Compound & System & Method & Remark & out-of-plane IR intensity per cell [km/mol] \\
\hline
bare Si(001) slab with the (2×1) reconstruction & band of the bend of SiH bonded to Ge and two Si (2 modes per cell) at the reacting site after the step Ge2H6(g) → Ge2H5* + H* (at the two atoms of one dimer (bare Si and bare Ge)), 2.4 nm² surface cell & rev-vdW-DF2 & not checked against measurements; the product may have lower forms & 0.1 \\